Calculated properties

crystal, symmetry, case, functional, remark, result
the aqueous oxidation of the Ge-H bond of Ge(GeH3)F2-H (a cluster model of germanium) by H2O2, -, "3 further explicit waters, etchant at 1 mol/L, multistep oxidation", LC-ωPBE-D3(BJ)/SMD//B3LYP-D4, this method missed its lab check; the change with temperature is unreliable; ωB97M-V's barriers for Ge and SiGe are far above those from measured etch rates, log10 of the reaction rate per bond in 1/s from the Eyring equation at 80 °C with 1 M etchant -11.7
amorphous In-Ga oxide (In:Ga = 3:1), -, "In atom (bonded to 6 O; to 5 O without the defect; 3.07 Å from the defect) at an O vacancy (charge +2; the missing O was bonded to 2 In and 1 Ga; nearest metals In at 2.1 Å, Ga at 2.4 Å, In at 2.8 Å, In at 3.1 Å and In at 3.5 Å)", HSE06 on r2SCAN geometries, "such values missed their lab check, which had only other elements; a learned potential made the glass; includes a lasting rearrangement of the glass", ¹¹⁵In NMR quadrupolar coupling parameter C_Q 232 MHz
Σ5 (001) twist grain boundary in bcc Ta, -, -, r²SCAN, -, distance from the center of the largest interstitial hole to the nearest nucleus 2.12 Å
"TiO2(101) (anatase, clean surface)", -, "ordered monolayer of the thiol C12H26S (R-SH → RS* + H*, R = dodecyl, H* on a surface anion), surface density 3.45 molecules per nm², 2 in each cell", rev-vdW-DF2, "this kind of calculation missed its lab check; protons moved, so the layer isn't quite the equation's product", "adlayer thickness from the outermost atom of the uncoated surface to that of the adsorbates, disregarding hydrogen 11.1 Å"
α-aluminum(III) oxide, -, "H_i center, +1 charge state, 1 × 10²⁰ defects per cm³, excluding scattering by free carriers, isotropic average", PBEsol (partly with r2SCAN force constants) + T-matrix and Boltzmann transport, the same calculation in r2SCAN missed its lab check on dopants that give free carriers; the defect's scattering is probably a little low, lattice thermal conductivity κ_L at 200 K 61.9 W m⁻¹ K⁻¹; lattice thermal conductivity κ_L at 400 K 23.7 W m⁻¹ K⁻¹; lattice thermal conductivity κ_L at 600 K 15.3 W m⁻¹ K⁻¹
"Y-substituted AlN in the layered hexagonal phase, kept flat, with Y at 16.7% cation-site occupancy", -, "ε_xx = ε_yy = +2% referred to the wurtzite phase's (0001) plane, one SQS realization, Al40Y8N48", r2SCAN+rVV10, not checked against measurements, energy relative to the wz film 277.3 meV per formula unit
CH3CHO* on Al-terminated RuAl(100), -, -, detailed balance with unit sticking on r2SCAN+rVV10//rev-vdW-DF2, the same calculation in rev-vdW-DF2 missed its lab check on binding energies, base-10 logarithm of the desorption rate constant in s⁻¹ at 200 °C 1.2; base-10 logarithm of the desorption rate constant in s⁻¹ at 300 °C 4.0; base-10 logarithm of the desorption rate constant in s⁻¹ at 400 °C 6.0
gallium monoarsenide, -, "Te_As center, charge +1, defect conc. 1E20 cm-3, w/o free-carrier scattering", r2SCAN + T-matrix and Boltzmann transport, this method missed its lab check on dopants that give free carriers; the defect's scattering is probably a little low, lattice thermal conductivity κ_L at 200 K 47.3 W m⁻¹ K⁻¹; lattice thermal conductivity κ_L at 400 K 24.6 W m⁻¹ K⁻¹; lattice thermal conductivity κ_L at 600 K 16.4 W m⁻¹ K⁻¹
alpha-quartz SiO2, P3221, "C on O's site next to C on Si's site, charge +1, spin 1/2, about C1 symmetry, nucleus: C with 1 O at 1.33 Å, 1 C at 1.45 Å and 1 Si at 1.93 Å, part of the defect and with the most spin", r2SCAN on HSE06 geometries, -, spin density integrated over the atom's Voronoi cell 0.584 electrons
InAs (F-43m) at a substitutional Si doping level of 2.8×10²⁰ cm⁻³ (As-site dopant fraction x = 1.56%), -, "without spin-orbit coupling, r2SCAN+rVV10 cell size and shape kept as before doping, periodically spaced neutral dopants", TASK on r2SCAN geometries, not checked against measurements, hole–dopant scattering potential (rms matrix element × cell volume) for states 0.45 Å⁻¹ apart and 0.17 eV from the band edge 67 eV Å³
elemental rhodium, Fm-3m, "C–vacancy complex, C with 5 neighboring Rh, incl. vacancy formation, μ_C from diamond", r2SCAN+rVV10 on rescaled r2SCAN geometries, not checked against measurements, dissolution energy neglecting zero-point vibrations 2.48 eV
a-InGaZnO4 (cooling rate 3 K/ps), -, "O vacancy (charge +1; the missing O was bonded to 3 Ga; nearest metals Ga at 1.8 Å, Ga at 2.0 Å, Ga at 2.4 Å, Ga at 2.8 Å and Zn at 3.4 Å)", LAK on r2SCAN geometries, not checked against measurements; a learned potential made the glass; this form is never the stable one in HSE06, "In, Ga and H hyperfine-induced ESR width (SD of the full spectrum about its centre) 62.5 mT; overall ESR hyperfine broadening from In, Ga and H nuclei (standard deviation σ, single dominant nucleus excluded) 7.1 mT; PR_spin (fraction of cell, ≈170 atoms) 0.047"
C3H7NO2 (solvent: water), -, "singlet, protonated at amine N; ligand, in any protonation state: β-alaninate", ωB97M-V/SMD//B3LYP-D4 with 12 explicit outer waters, -, average total IAO charge on the outer-sphere water molecules -0.20 e
amorphous MoO3 with 4.1 OH per nm² (a model of molybdenum's native oxide), -, "reaction C3H9Si* + H2 → C3H10Si + H* at a full inhibitor layer of (dimethylamino)trimethylsilane (bound by SiMe3(NMe2) + H* → SiC3H9* + C2H7N; 2.7 per nm²), 1.46 nm² cell, gas at 10 Pa", transition-state theory on rev-vdW-DF2//r2SCAN+rVV10, r2SCAN+rVV10 missed its lab check on layers' densities and losses; one patch of a glass that a learned potential made; the loss may only thin the layer; with estimated vibrations, "common logarithm of the net per-site reaction rate in s⁻¹ at 150 °C, competition from other reactions ignored -25.4; common logarithm of the net per-site reaction rate in s⁻¹ at 250 °C, competition from other reactions ignored -20.0; common logarithm of the net per-site reaction rate in s⁻¹ at 350 °C, competition from other reactions ignored -16.4; common logarithm of the net per-site reaction rate in s⁻¹ at 450 °C, competition from other reactions ignored -13.8"
atomic N adsorbed on β-Si3N4(0001) with 6.0 NH2 and 6.0 NH per nm², -, "coverage 0.67 per nm², reacted: NH (with H from the surface, on N)", ωB97M-V//r2SCAN+rVV10, not checked against measurements; other products may be lower, reactive adsorption energy from the gas (negative if exothermic) -2.63 eV
one ruthenium atom incorporated on the niobium sublattice of NbSi2 at 1.2 Å below the silicon-terminated (10-12) face, -, -, BEEF-vdW on rescaled rev-vdW-DF2 geometries, the same calculation in rev-vdW-DF2 missed its lab check on pure metals, "reaction energy ΔE for host + Ru(s) → Ru-substituted host + Nb(s) 0.04 eV; solute segregation energy (zero at the corresponding site 4.1 Å deep, negative where this site is more stable) -0.62 eV"